DFT results

| compound | case | method | remark | result |
|---|---|---|---|---|
| α-quartz SiO2(0001) with 9.7 geminal silanols per nm² | N atom (in C11H25HfN3; bonded to 2 C and Hf) of reacted HfCp(NMe2)3 (turned into C11H25HfN3 (with H2 from the slab, on O)), coverage 0.70 per nm² | PBEsol ΔSCF on r²SCAN+rVV10 geometries | its lab check passed, but had no case like this; other products may be lower | N 1s binding energy (referenced to the vacuum level of the adsorbate-free surface, calibrated to one measured line) 404.11 eV |
| bare β-Si$_3$N$_4$ (0001) surface | surface N atom (bonded to 2 Si; 0.2 Å below the surface's top heavy atom; one of 9 alike) | PBEsol ΔSCF on r²SCAN+rVV10 geometries | its lab check passed, but had no case like this; the surface is metastable, as it has a lower form | N 1s binding energy (referenced to the vacuum level, calibrated to one measured line) 401.93 eV; N 1s core-level shift with respect to the substrate line -0.88 eV |
| amorphous Al$_2$O$_3$ with 7.2 OH groups/nm² | N atom (bonded to 3 C; one of 2 alike) of intact adsorbed 1,3-dimethylimidazol-2-ylidene, θ = 0.90 nm⁻² | r²SCAN ΔSCF on r²SCAN+rVV10 geometries | one small patch, and a learned potential made the glass; the surface is metastable, as it has a lower form | N 1s binding energy (referenced to the vacuum level of the adsorbate-free surface, calibrated to one measured line) 406.71 eV |
| AlN(10-10), with one NH2 on each top Al and one H on each top N | surface N atom (bonded to 2 H and Al, and to Al of the adsorbate; donating 2 H bonds to N; level with the adsorbate-free surface's top heavy atom) beside the adsorbed product of the step N-AlMe2* + NH3 → N-AlMe(NH2)* + CH4 (earlier: AlMe3 monomer binds at N-H and loses Me as CH4), coverage 1.08 per nm² | r²SCAN ΔSCF on r²SCAN+rVV10 geometries | its lab check passed, but had no case like this; the product may have lower forms | N 1s binding energy (referenced to the vacuum level of the adsorbate-free surface, calibrated to one measured line) 402.68 eV; N 1s core-level shift with respect to the substrate line 1.81 eV; initial-state contribution to the N 1s core-level shift relative to the substrate peak 0.75 eV; relaxation contribution to the N 1s chemical shift with respect to the substrate peak 1.06 eV |